Calculated properties

Boltzmann equation in r2SCAN+rVV10 predicts that holmium gallium telluride (Ho3GaTe2) in C2/m (temperature: 300) has a mean phonon Γ/ω (r2SCAN+vdW, 300 K) of 0.6 % and a Wigner coherence term as a fraction of the total lattice thermal conductivity at 300 K (r2SCAN, Boltzmann transport) of 3.05 %. Boltzmann equation in r2SCAN+rVV10 gives Ge5Te6 in Pm (temperature: 300) a mean phonon Γ/ω (r2SCAN+vdW, 300 K) of 3.5 % and a Wigner coherence term as a fraction of the total lattice thermal conductivity at 300 K (r2SCAN, Boltzmann transport) of 8.72 %. Boltzmann equation in r2SCAN+D4 predicts that hexagonal GeSb4Te7 in P-3m1 has a mean phonon Γ/ω (r2SCAN+vdW, 300 K) of 8.0 %. Boltzmann equation in r2SCAN+rVV10 predicts that InSiS3 in R-3 (temperature: 300) has a mean phonon Γ/ω (r2SCAN+vdW, 300 K) of 1.7 % and a Wigner coherence term as a fraction of the total lattice thermal conductivity at 300 K (r2SCAN, Boltzmann transport) of 2.78 %. Boltzmann equation in r2SCAN+rVV10 gives Ag2HgGeTe4 in I-42m (temperature: 300) a mean phonon Γ/ω (r2SCAN+vdW, 300 K) of 7.0 % and a relative coherence contribution to the lattice thermal conductivity at 300 K (dispersion-corrected r2SCAN) of 18.62 %. Boltzmann equation in r2SCAN+rVV10 gives mercury indium telluride (HgIn4Te3) in P2/c a mean phonon Γ/ω (r2SCAN+vdW, 300 K) of 7.5 %. Boltzmann equation in r2SCAN+rVV10 predicts that La4AgTe3 in P2/c has a mean phonon Γ/ω (r2SCAN+vdW, 300 K) of 0.8 %. Boltzmann equation in r2SCAN+D4 predicts that lanthanum rhodium bromide (La4Rh2Br3) in R-3m (temperature: 300) has a mean phonon Γ/ω (r2SCAN+vdW, 300 K) of 2.0 % and a Wigner coherence term as a fraction of the total lattice thermal conductivity at 300 K (r2SCAN, Boltzmann transport) of 4.68 %. Boltzmann equation in r2SCAN+rVV10 predicts that cesium copper titanium selenide (CsCu3TiSe4) in P2 (temperature: 300) has a mean phonon Γ/ω (r2SCAN+vdW, 300 K) of 10.5 %. Boltzmann equation in r2SCAN+rVV10 gives Zr3Te4S2 in C2/m (temperature: 300) a mean phonon Γ/ω (r2SCAN+vdW, 300 K) of 1.6 % and a Wigner coherence term as a fraction of the total lattice thermal conductivity at 300 K (r2SCAN, Boltzmann transport) of 2.00 %. Boltzmann equation in r2SCAN+rVV10 predicts that TmAgTe2 in P-3m1 has a mean phonon Γ/ω (r2SCAN+vdW, 300 K) of 8.1 %. Boltzmann equation in r2SCAN+rVV10 gives HgGaSbTe in R3m a mean phonon Γ/ω (r2SCAN+vdW, 300 K) of 4.5 %. Boltzmann equation in r2SCAN+rVV10 predicts that gallium bismuth arsenide (Ga2BiAs) in I-42d has a mean phonon Γ/ω (r2SCAN+vdW, 300 K) of 0.9 %. Boltzmann equation in r2SCAN+rVV10 predicts that indium bismuth arsenide (In2BiAs) in I-42d has a mean phonon Γ/ω (r2SCAN+vdW, 300 K) of 1.6 %.